DFT results

crystal; space group; case; method; lattice thermal conductivity in its best direction at 300 K by the Boltzmann equation in r2SCAN [W/(m K)]; mean lattice thermal conductivity with one isotope of each element at 300 K by the Boltzmann equation in r2SCAN [W/(m K)]; share of the heat-carrying phonons' scattering that is by four-phonon collisions at 300 K by the Boltzmann equation in r2SCAN [%]; free path beyond which half of the heat is carried at 300 K by the Boltzmann equation in r2SCAN [nm]; lattice thermal conductivity along a at 300 K by the Boltzmann equation in r2SCAN [W/(m K)]; lattice thermal conductivity along b at 300 K by the Boltzmann equation in r2SCAN [W/(m K)]
BiCuTeSe; R3m; temperature: 300; r²SCAN; 1.33; 1.23; 14.0; 43.2; 1.33; 1.33